DFT results

TiSiC2 (space group P3m1), P3m1 order with 38% unlike pairs by PBEsol (remark: doubtful: it includes the strain energy of another functional's geometry) => configurational energy (P63mc ordering taken as zero) -32.98 meV atom⁻¹
PbSiC2 (space group P3m1), P3m1 order with 38% unlike pairs by r²SCAN+D3(BJ) (remark: doubtful: it includes the strain energy of another functional's geometry) => configurational energy (P63mc ordering taken as zero) 15.84 meV atom⁻¹